| formula | system | theory | remark | result |
|---|---|---|---|---|
| gaseous Ni(dmap)2 | dmap: 1-dimethylamino-2-propoxide | ωB97M(2)//PBE0-D3(BJ) | a ground state's spin is unsure | energy of the triplet relative to the singlet 67.7 kJ/mol |
| gaseous RuHCl3 | - | PW6B95-D3(BJ)//ωB97X-D3(BJ) | a ground state's spin is unsure | ΔE<sub>ST</sub> (triplet minus singlet) 1.9 kJ mol⁻¹ |
| gaseous Mo(N(SiH3)2)(N(CH3)2)3 | - | ωB97M-V//ωB97X-D3(BJ) | - | ΔE<sub>ST</sub> (triplet minus singlet) 36.1 kJ mol⁻¹ |
| gaseous HfEt2 | - | ωB97M-V//PBE0-D3(BJ) | - | ΔE<sub>ST</sub> (E<sub>T</sub> − E<sub>S</sub>) 56.9 kJ mol⁻¹ |
| gaseous Mo(N(CH3)2)3(CH3O) | - | PW6B95-D3(BJ)//ωB97X-D3(BJ) | - | ΔE<sub>ST</sub> (triplet minus singlet) 34.3 kJ mol⁻¹ |
| gaseous Mo(MeCp)(CO)(NO) | - | PBE0-D3(BJ)//ωB97X-D3(BJ) | - | ΔE<sub>ST</sub> (triplet minus singlet) 20.4 kJ mol⁻¹ |
| gaseous Mo(N(CH3)2)3(OSiH3) | - | ωB97M-V//ωB97X-D3(BJ) | - | ΔE<sub>ST</sub> (triplet minus singlet) 27.2 kJ mol⁻¹ |
| gaseous Ta(NMe2)3 | - | ωB97M-V//PBE0-D3(BJ) | - | ΔE<sub>ST</sub> (E<sub>T</sub> − E<sub>S</sub>) 31.8 kJ mol⁻¹ |
| gaseous [VCl4]2 | - | ωB97M-V//PBE0-D3(BJ) | spin-contaminated; a ground state's spin is unsure | ΔE<sub>ST</sub> (E<sub>T</sub> − E<sub>S</sub>) 0.0 kJ mol⁻¹ |
| gaseous Ni(CH2CHCH2)Cl | - | ωB97M-V//ωB97X-D3(BJ) | - | ΔE<sub>ST</sub> (triplet minus singlet) 27.1 kJ mol⁻¹ |
| gaseous Ni(acac)2 | acac: acetylacetonato | PBE0-D3(BJ) | a ground state's spin is unsure | ΔE<sub>ST</sub> (E<sub>T</sub> − E<sub>S</sub>) 0.8 kJ mol⁻¹ |
| gaseous RhBr3 | - | r²SCAN-D4//PBE0-D3(BJ) | a ground state's spin is unsure | ΔE<sub>ST</sub> (E<sub>T</sub> − E<sub>S</sub>) -15.2 kJ mol⁻¹; energy of the quintet relative to the singlet -2.6 kJ/mol |